Task: estimate the r2SCAN+rVV10 result for a gain peak (mostly the bend of OH bonded to Hf and Si) in the infrared difference spectrum (after less before, reacting groups only, field normal to the surface, 20 cm-1 line width) of the step O-HfBr3* + H2S → O-HfBr2(SH)* + HBr (earlier: HfBr4 binds at O-H and loses Br as HBr) on α-cristobalite SiO2(101) with a single-silanol density of 4.9 nm⁻² (1.6 nm² cell) (remark: such values missed their lab check in r2SCAN+rVV10; the product may have lower forms).
Answer: harmonic frequency 1098 cm^-1

Task: estimate the rev-vdW-DF2 result for the band of the symmetric Si-O stretch of O bonded to C and Si (the higher in wavenumber of 2 such; one mode per cell) at the reacting site after the step Si-H* + SiPh(OMe)3 → Si-SiPh(OMe)2* + MeOH on (2×1)-reconstructed Si(100) surface with each dimer atom capped by a single H (1.2 nm² cell) (remark: the product may have lower forms).
Answer: harmonic frequency 723 cm^-1

Task: estimate the rev-vdW-DF2 result for the band of the Si-N stretch of NH2 bonded to Hf and Si (one mode per cell) at the reacting site before the step N-Hf(NH2)(NMe2)2* + NH3 → N-Hf(NH2)2(NMe2)* + HNMe2 (earlier: Hf(NMe2)4 binds at N-H and loses NMe2 as HNMe2, then NH3 replaces the grafted group's NMe2 with NH2, releasing HNMe2) on β-Si3N4(0001) with 6.0 NH2 and 6.0 NH per nm² (1.5 nm² cell) (remark: such values missed their lab check in r2SCAN+rVV10).
Answer: harmonic frequency 767 cm^-1